Computed values

Task: estimate the vdW-DF result for ordered CdS0.5Se0.5 (space group R3m) (+1.5% biaxial strain in the (0001) plane).
Answer: mean electron mass 0.07 electron masses

Q: What does vdW-DF give for the potassium lanthanum hafnium oxide KLaHf2O6 (space group P4/mmm)?
A: The mean electron mass is 1.05 electron masses.